First-principles data

According to rev-vdW-DF2, tetragonal MoN₂Ti (P4/mmm) has an elastic stiffness coefficient c13 of 153.2 GPa, an elastic stiffness coefficient c33 of 604.2 GPa, an elastic stiffness coefficient c44 of 92.05 GPa, an isotropic Poisson ratio (VRH) of 0.325, a polycrystalline longitudinal sound velocity of 8.094 km s⁻¹ and a transverse sound velocity vt of the polycrystalline aggregate of 4.120 km s⁻¹.
At the DFT-PBEsol level, trigonal Al₂GaInO₆ (P3̄m1) shows an elastic stiffness coefficient c13 of 127.3 GPa, an elastic stiffness coefficient c33 of 345.5 GPa, an elastic stiffness coefficient c44 of 118.5 GPa, an isotropic Poisson ratio (VRH) of 0.300, a polycrystalline longitudinal sound velocity of 7.821 km s⁻¹ and a transverse sound velocity vt of the polycrystalline aggregate of 4.181 km s⁻¹.
According to DFT-PBE, rhombohedral Mg₄Se₃Te (R3m) has an elastic stiffness coefficient c13 of 26.94 GPa, an elastic stiffness coefficient c33 of 71.15 GPa, an elastic stiffness coefficient c44 of 12.75 GPa, an isotropic Poisson ratio (VRH) of 0.338, a polycrystalline longitudinal sound velocity of 4.290 km s⁻¹ and a transverse sound velocity vt of the polycrystalline aggregate of 2.123 km s⁻¹.
At the DFT-PBEsol level, LaSc2BiO6 (R3) shows an elastic stiffness coefficient c13 of 70.53 GPa, an elastic stiffness coefficient c33 of 149.4 GPa and an elastic stiffness coefficient c44 of 64.61 GPa.